Formula  Symmetry  System  Functional  Remark  Result
gaseous InCl2(StBu)  -  name: (tert-butanethiolato)dichloroindium  r²SCAN-D4//ωB97X-D3(BJ)  not checked against measurements  vertical IP 9.19 eV; adiabatic ionisation potential (AIP) 8.76 eV; vertical EA 0.67 eV; adiabatic electron affinity 2.03 eV; anion VDE 3.04 eV
low quartz (silicon(IV) oxide)  -  Sb(Si)  DD-RSH-CAM  a charge may not be stable; this method missed its lab check on levels  zero-phonon line energy E_ZPL for capture of a hole by the defect with charge 0 5.85 eV; relaxation energy E_rel (hole capture, initial charge 0) 2.32 eV; mean energy of the phonons coupled to hole capture by a centre of charge 0 70 meV; lower bound on the Huang–Rhys factor S for hole capture in charge state 0 32.9; classical energy barrier for hole capture by multiphonon emission at charge 0 1.34 eV; luminescence band maximum for radiative capture of a hole by the defect with charge 0 3.53 eV
copper substituting for aluminum at the Σ9 (221)[1-10] symmetric tilt grain boundary in CsCl-type RuAl  -  one solute atom per 0.80 nm²  GGA-PBEsol  not checked against measurements  minimum segregation energy over all sites, relative to a substitutional site in bulk RuAl (negative if bound) -0.36 eV
sapphire (aluminum(III) oxide)  -  S(O), net spin 1 μB at charge +3 and 0 μB at charge +2, in a metastable form at charge +2  HSE06 + one-dimensional multiphonon theory  it has rearranged away from the named sites; one charge is never the lowest (negative U); one vibration describes it poorly; the repulsion is overstated; such values missed their lab check badly, and real capture can be far faster  σ_p (direct multiphonon, 300 K, q = +2) 3.3e-19 cm²; σ_p (direct multiphonon, 150 K, q = +2) 9.2e-21 cm²; σ_p (direct multiphonon, 450 K, q = +2) 1.7e-18 cm²; direct multiphonon hole capture coefficient at 300 K for the defect in charge state +2 2.7e-12 cm³/s; activation energy of the hole capture cross section near 300 K for charge state +2 0.12 eV
amorphous In-Ga-Zn-O (In:Ga:Zn = 2:2:1)  -  O atom (bonded to 2 Ga and 1 Zn; 3.61 Å from the defect) at interstitial H (charge -1; as H on metal; nearest metals Zn at 1.6 Å, In at 2.3 Å, In at 2.6 Å, Ga at 3.4 Å and In at 3.6 Å)  LAK on r²SCAN geometries  such values missed their lab check; a learned potential made the glass; usually not the lowest form at this charge  ¹⁷O quadrupole coupling C_Q (eQV_zz/h) 4.55 MHz
SiH₂Cl₂ adsorbed on CoSi₂(110) exposing both Co and Si atoms  -  -  detailed balance with unit sticking on rev-vdW-DF2  this method missed its lab check on binding energies; some starts fell apart, so it may be short-lived  log10(k_des/s⁻¹) at 200 °C 12.0; log10(k_des/s⁻¹) at 300 °C 12.6; log10(k_des/s⁻¹) at 400 °C 13.0
gaseous SeBr  -  name: selenium monobromide  binary-encounter-Bethe (BEB) theory on Hartree-Fock orbitals with an ωB97M-V threshold  not checked against measurements  peak electron-impact total ionization cross section (TICS) 8.09 Å²; electron impact energy at maximum σ_ion 59 eV
CoSi (cobalt monosilicide)  P2₁3  slip by [010] on (001), between atomic planes 1.28 Å apart  PBEsol on r²SCAN geometries  not checked against measurements  unstable SFE with out-of-plane relaxation only 1822 mJ/m²
product complex of the gas-phase silylation Ni(acac)2 + SiH4 → Ni(SiH3)(acac) + Hacac  -  triplet; Hacac: acetylacetone (enol), acac: acetylacetonate  ωB97M-V//ωB97X-D3(BJ)  not checked against measurements; a ground state's spin is unsure  enthalpy change from the free reactants at 298 K 84.3 kJ/mol
Ir  Fm-3m  free-standing 0.67 nm thick (111) film, 3 atomic layers, with 7.8 F atoms/nm² adsorbed in an ordered layer on the top face, 300 K, current along [10-1]  PBEsol + non-self-consistent spin-orbit coupling on rescaled r²SCAN geometries  not checked against measurements  width-normalised Sharvin conductance G_Sh/W 12.7 G₀/nm; area-normalized ballistic conductance 1.48 ×10¹⁵ S/m²; per-area ballistic conductance ratio (G/A)/(G/A)_bulk 0.763; bulk-normalized conductivity (CRTA, same τ as bulk) 0.493; ballistic conductance normalised by that of the bare film for the same transport direction 0.732
gas-phase ion-pair formation e⁻ + MoO(OEt) → MoO⁻ + OEt⁺ (rearranged) + e⁻  -  -  CCSD(T)//ωB97X-D3(BJ)  not checked against measurements; some of this molecule's thresholds have a large triples correction; a ground state's spin is unsure  E_th (thermochemical, 0 K) 9.71 eV
wurtzite GaN  P63mc  Al on Ga's site next to interstitial N, charge +2, spin 1/2, about C1 symmetry, nucleus: Ga with 4 N at 1.94 to 1.96 Å, 3.95 Å from the atom with the most spin  PBEsol on HSE06 geometries  the isotropic part lacks core polarization  gallium-69 contact hyperfine constant -7.87 MHz; ⁶⁹Ga anisotropic hyperfine parameter b (A∥ = a + 2b) 0.53 MHz